compound, case, method, remark, PE vs. resting slab + distant projectile [eV]
clean (100) surface of tungsten, "one impact of a neutral 8 eV He atom, incident along the normal, on a line that passes 1.46 Å from W at the top and 1.59 Å from W at the top, slab at 0 K, at the moment of the greatest force on the projectile", RPBE on r2SCAN geometries, "not checked against measurements; one trajectory, not a mean", 6.77